compound, symmetry, system, method, remark, surface energy per unit area [J/m2]
HfIr5Al4, P4/mmm, "(110) surface, 4.2 Å film", BEEF-vdW, doubtful: it includes the strain energy of another functional's geometry, 2.23
MgS, P63mc, "(10-10) surface, 3.5 Å film", r2SCAN+D3(BJ), doubtful: it includes the strain energy of another functional's geometry, 0.95
SmNi2Si2, I4/mmm, "(100) surface, 7.9 Å film", PBEsol, -, 1.65
PtCu3, Pm-3m, "(111) surface, 8.5 Å film", MEAM (force field), -, 1.37
WGeAs (100) surface, C2/m, 12.0 Å film, PET-OMAD-S (machine-learned potential), -, 1.70
Ru3Rh3Co (11-20) surface, R3m, 6.6 Å film, MACE-MPA-0 (machine-learned potential), -, 2.52
AgAl5 (10-10) surface, P-3m1, 7.4 Å film, PET-OMAD-S (machine-learned potential), -, 1.00
SnTe3, P4/nmm, "(100) surface, 6.6 Å film", r2SCAN, -, 0.25
Sc5IrNi4, P4/mmm, "(110) surface, 6.6 Å film", r2SCAN, -, 1.58
CoPt3 (100) surface, I4/mmm, 3.8 Å film, PBEsol, -, 2.38
BaMgZn2Ga2 (11-20) surface, P-3m1, 8.8 Å film, r2SCAN+SOC, -, 0.76
VMo4GeSi2, I4/mcm, "(101) surface, 4.3 Å film", HSE06, doubtful: it includes the strain energy of another functional's geometry, 2.15
ScNi2Sb, P63/mmc, "(10-10) surface, 10.9 Å film", PBEsol, -, 1.95
YPt2Cu (100) surface, I4/mmm, 6.1 Å film, MACE-MPA-0 (machine-learned potential), -, 1.34
Pu2Ni2Sn (100) surface, P4/mbm, 10.5 Å film, HSE06, not the ground state; doubtful: it includes the strain energy of another functional's geometry, 1.16
ordered Zr0.5Ti0.5As (11-20) surface, P-3m1, 5.5 Å film, PBEsol, -, 1.63